Calculated properties

InBaTeO$_{6}$ (space group P312), (11$\bar{2}$0) face, t$_{film}$ = 5.5 Å by DFT-LDA (remark: doubtful: it includes the strain energy of another functional's geometry) → surface energy γ 1.02 J/m2
antifluorite Mg2Ge (space group Fm-3m), (110) surface, 11.2 Å film by HISS → computed bandgap 0.78 eV; vs expt.: bulk Mg2Ge (antifluorite, Fm-3m): band gap = 0.54 eV (298 K, indirect)
PtMnSe$_{4}$ (space group C2/m) by PBEsol+SOC (remark: not the ground state) → largest local magnetic moment (spin contribution) 3.057 Bohr magnetons, largest absolute orbital contribution to an atom's magnetic moment 0.023 Bohr magnetons
Al4Ga2AsP5 (space group P1) by WC → E$_{form}$ -0.50 eV atom⁻¹
CeCo2Ge2 (space group I4/mmm), (100) surface plane, slab thickness = 4.0 Å by PBEsol+SOC → ionisation energy 4.15 eV
ZnMg$_{3}$Ca$_{2}$ (space group R$\bar{3}$m), neutral magnesium vacancy ($\mathrm{V_{Mg}}$), 24-atom cell, μ$_{i}$ = μ$_{i}$(pure element) by r2SCAN+D3(BJ) (remark: doubtful) → formation enthalpy 1.10 eV
RaI$_{4}$ (space group P$\bar{1}$), (100) face, t$_{film}$ = 17.4 Å by HISS → ionisation energy 6.59 eV
LaHS$_{2}$ (space group P2$_{1}$/m), neutral hydrogen self-interstitial ($\mathrm{H_{i}}$), cell size N$_{atoms}$ = 32 by HSE → computed largest spacing between adjacent energy levels near the Fermi level 3.071 eV, computed energy separation between the highest filled and lowest empty states 0.000 eV